Compound & Symmetry & System & Theory & Theoretical energy gap [eV] \\
\hline
ordered Zn0.75Hg0.25Te & No. 38 & Ima2 order & HSE06@PBE & 1.41 \\
NaSr2O6I & No. 225 & - & PBE+D3(BJ) & 2.66 \\
lead titanium tantalum oxide (Pb2TiTaO6) & No. 123 & - & hybrid DFT (HSE06) & 0.00 \\
CsLaSi4 & Pmmm & - & SCAN & 0.00 \\
ruthenium cobalt platinum silicide (Ru2CoPtSi8) & No. 10 & - & DFT (PBE) & 0.00 \\
tungsten hafnium sulfide (WHfS4) & No. 164 & on the lattice of WMoS4 & hybrid DFT (HSE06) & 0.00 \\
tungsten titanium oxide (WTiO4) & No. 187 & - & vdW-DF-C09 & 0.00 \\
InAlO3 & Cm & +0.8% biaxial strain in the (010) plane & HSE06@PBE & 3.52 \\